Task: estimate the HISS result for Pd4Cu3Sn2 (C2/m, no. 12) (-2% (100) biaxial strain).
Answer: density of states within about 0.2 eV of the Fermi level 0.202 states/eV per atom, energy relative to the unstrained cell 10.12 meV/atom and mean in-plane stress, positive in tension -5.439 GPa

Q: What does r2SCAN meta-GGA give for Ni3Sn4 (C2/m, no. 12) (+3% shear, axes [001] and [010])?
A: The density of states within about 0.2 eV of the Fermi level is 0.388 states/eV per atom, the energy relative to the unstrained cell is 3.056 meV/atom and the shear stress is 1.867 GPa.

Task: estimate the HSE06+D3(BJ) result for NbF4 (I4/mmm, no. 139) (biaxially strained by +3% in the (001) plane, cell otherwise fixed).
Answer: density of states within about 0.2 eV of the Fermi level 0.293 states/eV per atom, energy relative to the unstrained cell 23.16 meV/atom and mean in-plane stress, positive in tension 8.463 GPa

Task: estimate the r2SCAN meta-GGA result for TaNbN (P4/nmm, no. 129).
Answer: density of states within about 0.2 eV of the Fermi level 0.527 states/eV per atom, shear modulus (Hill average) 114.6 GPa, Young's modulus (Hill average) 301.0 GPa, elastic constant C11 455.4 GPa, elastic constant C12 175.4 GPa and elastic constant C13 189.4 GPa

Task: estimate the DFT-LDA result for BaRhRuSn2 (P4/nmm, no. 129) (remark: doubtful: the k-mesh, or the interpolation on it, may be too coarse).
Answer: density of states within about 0.2 eV of the Fermi level 0.745 states/eV per atom

Task: estimate the HSEsol result for HfRh4In2Si (P4/mmm, no. 123) (biaxially strained by +2% in the (001) plane, cell otherwise fixed).
Answer: density of states within about 0.2 eV of the Fermi level 0.386 states/eV per atom, energy relative to the unstrained cell 16.74 meV/atom and mean in-plane stress, positive in tension 8.364 GPa

Q: What does HSE12s give for Ta3NbW2Co2 (Pmm2, no. 25) (using the Ta3NbW2Ru2 cell parameters)?
A: The density of states within about 0.2 eV of the Fermi level is 0.570 states/eV per atom, the spin polarisation near the Fermi level is 51.48 % and the largest spin moment on one atom is 2.002 μB.

Task: estimate the GGA-PBEsol result for Hf2Fe7 (C2/m) (+2.25% shear strain between [100] and [010]).
Answer: density of states within about 0.2 eV of the Fermi level 0.988 states/eV per atom, spin polarisation near the Fermi level -21.22 %, largest spin moment on one atom 2.113 μB, energy relative to the unstrained cell 1.170 meV/atom and shear stress 1.293 GPa

Task: estimate the BLYP result for Sr2VGeO6 (Fm-3m).
Answer: density of states within about 0.2 eV of the Fermi level 0.440 states/eV per atom, spin polarisation near the Fermi level 100 % and largest spin moment on one atom 0.981 μB

Q: What does GGA-PBEsol give for NiSn2Bi (P21/m, no. 11)?
A: The density of states within about 0.2 eV of the Fermi level is 0.553 states/eV per atom.

Q: What does DFT-LDA give for TaPd6Zn (P4/mmm, no. 123)?
A: The density of states within about 0.2 eV of the Fermi level is 0.432 states/eV per atom.

Q: What does GGA-PBEsol give for TiMnRh2 (P4/mmm) (remark: not the ground state; doubtful)?
A: The density of states within about 0.2 eV of the Fermi level is 0.796 states/eV per atom and the spin polarisation near the Fermi level is 7.78 %.

Task: estimate the PBEsol+SOC result for PbSnBeSe3 (I4mm, no. 107).
Answer: density of states within about 0.2 eV of the Fermi level 0.101 states/eV per atom

Task: estimate the HSE06 hybrid DFT result for Cr3Pt7 (C2/m, no. 12).
Answer: density of states within about 0.2 eV of the Fermi level 0.605 states/eV per atom, spin polarisation near the Fermi level 41.97 % and largest spin moment on one atom 3.501 μB
In the lab, Cr0.3Pt0.7 (alloy, Cu3Au type, Pm-3m) shows an ordered moment of 2.56 μB (for Cr, 298 K, Cr moment assumed equal on Cr and Pt sites, neutron diffraction and magnetization).

Task: estimate the GGA-PBEsol result for V5CoGe2 (P-4m2).
Answer: density of states within about 0.2 eV of the Fermi level 0.795 states/eV per atom

Task: estimate the GGA-PBEsol result for Ni5InAs (P4/mmm, no. 123).
Answer: density of states within about 0.2 eV of the Fermi level 0.233 states/eV per atom